r²SCAN run on Lu3TaO7 (space group P-1) finished: net magnetic moment μ = 0.00 μ_B/atom